DFT results

## one Ag atom on free-standing graphene with a six-atom hole (one ring), where it lands
r2SCAN+rVV10 results
remark: this method missed its lab check
atom-to-midplane distance of the sheet: 0.00 Å

## bare Ru(0001), ordered monolayer of the carboxylic acid C13H26O2 (R-COOH → RCOO* + ½ H2, R = dodecyl)
BEEF-vdW on rev-vdW-DF2 geometries results
remark: this kind of calculation missed its lab check
coverage Γ of lowest E per molecule (tested at 3.97, 4.54 and 5.29): 5.29 molecules/nm²